r²SCAN+rVV10 run on C₁₀H₆Ga₂F₄N₄ (C2/m) (remark: doubtful) finished: hole mass (harmonic mean over directions) = 4.183 m_e
hybrid DFT (HSE06) run on Ga₂S₂ClI (Pmm2), same cell size and shape as Cr₂S₂ClI finished: calculated smallest direct gap = 1.792 eV
DFT (r2SCAN) run on TaW₆Mo (P4/mmm) finished: calculated band gap = 0.00 eV
WC run on AgAuSn (F-43m) finished: volume = 21.9 Å³ per atom